{"compound": "RbCdSbBr6", "space_group": "P312, no. 149", "method": "r²SCAN+rVV10", "electron density-of-states effective mass [m0]": 1.7, "Nc at room temperature [per cm³]": 5.5e+19, "gap to the next-higher conduction band [eV]": 0.35, "hole effective mass mp* [m0]": 9.7, "DOS effective mass m*_DOS (holes) [m0]": 11, "NV (300 K) [per cm³]": 9.2e+20}
{"compound": "C13H10N2O3", "space_group": "P-1, no. 2", "method": "r²SCAN+rVV10", "electron density-of-states effective mass [m0]": 6.1, "Nc at room temperature [per cm³]": 3.7e+20, "gap to the next-higher conduction band [eV]": 0.00, "hole effective mass mp* [m0]": 11, "DOS effective mass m*_DOS (holes) [m0]": 10, "NV (300 K) [per cm³]": 8.1e+20}
{"compound": "AgInF5", "space_group": "Immm, no. 71", "method": "r2SCAN meta-GGA", "electron density-of-states effective mass [m0]": 3.4, "Nc at room temperature [per cm³]": 1.6e+20, "ΔE to next CB (same spin) [eV]": 4.77, "hole effective mass mp* [m0]": 3.5, "DOS effective mass m*_DOS (holes) [m0]": 13, "NV (300 K) [per cm³]": 1.1e+21}
{"compound": "KNaAmNbO5", "space_group": "P4/nmm", "method": "r2SCAN meta-GGA", "electron density-of-states effective mass [m0]": 8.5, "Nc at room temperature [per cm³]": 6.3e+20, "ΔE to next CB (same spin) [eV]": 1.39, "hole effective mass mp* [m0]": 18, "DOS effective mass m*_DOS (holes) [m0]": 19, "NV (300 K) [per cm³]": 2e+21}
{"compound": "Tl2SnAs2Se6", "space_group": "P-3", "method": "r²SCAN+rVV10", "electron density-of-states effective mass [m0]": 0.40, "Nc at room temperature [per cm³]": 6.3e+18, "gap to the next-higher conduction band [eV]": 1.03, "hole effective mass mp* [m0]": 0.87, "DOS effective mass m*_DOS (holes) [m0]": 3.6, "NV (300 K) [per cm³]": 1.7e+20}
{"compound": "Na3OsN3", "space_group": "Cmcm", "method": "r2SCAN meta-GGA", "electron density-of-states effective mass [m0]": 5.9, "Nc at room temperature [per cm³]": 3.6e+20, "gap to the next-higher conduction band [eV]": 0.32, "hole effective mass mp* [m0]": 6.7, "DOS effective mass m*_DOS (holes) [m0]": 7.5, "NV (300 K) [per cm³]": 5.1e+20}
{"compound": "C12H32Br2NiO4S6", "space_group": "P-1, no. 2", "method": "r²SCAN+rVV10", "electron density-of-states effective mass [m0]": 14, "Nc at room temperature [per cm³]": 1.3e+21, "ΔE to next CB (same spin) [eV]": 0.07, "hole effective mass mp* [m0]": 36, "DOS effective mass m*_DOS (holes) [m0]": 10, "NV (300 K) [per cm³]": 8.4e+20}
{"compound": "Sr3SbAs", "space_group": "Pmmn, no. 59", "method": "r²SCAN+rVV10", "electron density-of-states effective mass [m0]": 0.56, "Nc at room temperature [per cm³]": 1.1e+19, "gap to the next-higher conduction band [eV]": 0.32, "hole effective mass mp* [m0]": 0.88, "DOS effective mass m*_DOS (holes) [m0]": 1.6, "NV (300 K) [per cm³]": 5.2e+19}
{"compound": "Ba2OSe", "space_group": "Pnma, no. 62", "method": "r²SCAN+rVV10", "electron density-of-states effective mass [m0]": 0.46, "Nc at room temperature [per cm³]": 7.9e+18, "gap to the next-higher conduction band [eV]": 0.24, "hole effective mass mp* [m0]": 2.7, "DOS effective mass m*_DOS (holes) [m0]": 3.5, "NV (300 K) [per cm³]": 1.6e+20}
{"compound": "CaMgSnAs2", "space_group": "Cmc21, no. 36", "method": "r²SCAN+rVV10", "electron density-of-states effective mass [m0]": 0.94, "Nc at room temperature [per cm³]": 2.3e+19, "gap to the next-higher conduction band [eV]": 0.00, "hole effective mass mp* [m0]": 0.66, "DOS effective mass m*_DOS (holes) [m0]": 1.1, "NV (300 K) [per cm³]": 2.8e+19}
{"compound": "Ca4N2Se", "space_group": "Cmcm", "method": "r2SCAN meta-GGA", "electron density-of-states effective mass [m0]": 0.46, "Nc at room temperature [per cm³]": 7.7e+18, "gap to the next-higher conduction band [eV]": 0.26, "hole effective mass mp* [m0]": 1.5, "DOS effective mass m*_DOS (holes) [m0]": 2.1, "NV (300 K) [per cm³]": 7.9e+19}
{"compound": "Rb2IrH7", "space_group": "C2/c, no. 15", "method": "r2SCAN meta-GGA", "electron density-of-states effective mass [m0]": 1.0, "Nc at room temperature [per cm³]": 2.7e+19, "gap to the next-higher conduction band [eV]": 0.38, "hole effective mass mp* [m0]": 47, "DOS effective mass m*_DOS (holes) [m0]": 20, "NV (300 K) [per cm³]": 2.2e+21}